BaWN3 in P1 by HSE => theoretical max. energy gap near E_F 1.780 eV, theoretical energy separation between the highest filled and lowest empty states 1.780 eV
tetragonal cadmium mercury telluride CdHg4Te5 in I-4, neutral Cd-on-Te antisite defect (Cd(Te)) (next to 4 Hg), 30-atom simulation cell by vdW-DF-cx => theoretical max. energy gap near E_F 0.424 eV, theoretical energy separation between the highest filled and lowest empty states 0.037 eV [lab value: undoped Hg0.8Cd0.2Te (alloy, F-43m): band gap = 0.16 eV (298 K, optical absorption)]
orthorhombic GeSiO4 in Pmmm, Cl incorporated on the O sublattice (Cl(O)) (next to 3 Ge), 1 of 32 replaced by AM05 => theoretical max. energy gap near E_F 2.614 eV, theoretical energy separation between the highest filled and lowest empty states 0.000 eV
chalcopyrite CuGaS2, C incorporated on the Ga sublattice (C(Ga)), dopant: C, 25% by DD-r2SCANH => theoretical max. energy gap near E_F 1.364 eV, theoretical energy separation between the highest filled and lowest empty states 1.364 eV, total magnetization of the cell 1 μ_B, largest local spin magnetic moment μ_spin 0.451 μ_B [lab value: undoped CuGaS2 (I-42d): band gap = 2.53 eV]
Ag2CO3 in P21/m by DFT-LDA => theoretical max. energy gap near E_F 0.389 eV, theoretical energy separation between the highest filled and lowest empty states 0.389 eV [lab value: band gap = 2.5 eV (monoclinic)]
orthorhombic LaTaO4 by HSE => theoretical max. energy gap near E_F 5.054 eV, theoretical energy separation between the highest filled and lowest empty states 5.054 eV
rhombohedral nickel bismuth platinum oxide NiBi2PtO6 in R3, neutral H interstitial (H(i)), 30-atom simulation cell by PBEsol+U (remark: doubtful) => theoretical max. energy gap near E_F 0.502 eV
orthorhombic cesium gallium hydride CsGaH4 in Pnma, Sn incorporated on the Ga sublattice (Sn(Ga)), dopant: Sn, 12.5% by HSE => theoretical max. energy gap near E_F 2.663 eV, theoretical energy separation between the highest filled and lowest empty states 1.635 eV, total magnetization of the cell 1 μ_B, largest local spin magnetic moment μ_spin 0.212 μ_B
orthorhombic magnesium cadmium zinc oxide MgCdZn2O4 in Amm2 by HSE06@PBE => theoretical max. energy gap near E_F 2.275 eV, theoretical energy separation between the highest filled and lowest empty states 2.275 eV
scheelite-type SrMoO4 by HSE => theoretical max. energy gap near E_F 5.220 eV, theoretical energy separation between the highest filled and lowest empty states 5.220 eV
monoclinic cesium beryllium bromide CsBeBr3 in C2/m, neutral vacant Be site (Va(Be)), 40-atom simulation cell by HISS => theoretical max. energy gap near E_F 3.398 eV, theoretical energy separation between the highest filled and lowest empty states 2.546 eV
Cd7ZnS2Se6 in Pm, Te substituting for S (next to 3 Cd and 1 Zn), 1 in 4 by HSEsol => theoretical max. energy gap near E_F 1.327 eV, theoretical energy separation between the highest filled and lowest empty states 1.327 eV